With r2SCAN+rVV10, we obtain for the etch step (*O)3Si(CH3) + H2O(g) → (*O)2Si(CH3)(OH) + *OH (H2O breaking the Si-O back bond) on α-cristobalite SiO2(101) with 4.9 Si-CH3 per nm² (1.63 nm² cell) a position of the slab's highest filled level prior to reaction, with the vacuum level set to zero of -7.32 eV, a slab LUMO energy vs. vacuum before the reaction step of -0.65 eV and a change in surface-normal dipole per cell at the TS vs. the pre-reaction surface (outward positive) of 0.06 e Å.
With r2SCAN+rVV10, we obtain for the etch step F2(g) → F (on a further Si) + F (on a further Si), with the surface's Si-Si parted (the first reaction of F2 near the C-Si dimer bond of (*Si)2(*SiH)CH; C in place of the reacting Si atom) on H-terminated Si(100)-(2×1) (one H per dimer atom) (1.18 nm² supercell) (remark: its k-points omit Γ, so the gap may be too wide) a position of the slab's highest filled level prior to reaction, with the vacuum level set to zero of -5.20 eV and a slab LUMO energy vs. vacuum before the reaction step of -3.55 eV.
Calculations on the etch step (*N)SiF3 + HF(g) + NH3(g) → *NH + NH3(g) + SiF4(g) (HF breaking the last Si-N back bond, with NH3 as the proton's relay; once the site has reacted with 2 HF) on β-Si3N4(0001) with 6.0 OH and 6.0 NH per nm² (1.50 nm² cell) with r2SCAN+rVV10 (remark: one edge is a state of the slab's back; the surface is metastable, as it has a lower form) yield a position of the slab's highest filled level prior to reaction, with the vacuum level set to zero of -6.47 eV, a slab LUMO energy vs. vacuum before the reaction step of -1.87 eV, a highest occupied energy level of the slab relative to vacuum after the reaction step and removal of any gaseous product of -5.89 eV and a lowest unoccupied energy level of the slab relative to vacuum after the reaction step and removal of any gaseous product of -1.27 eV.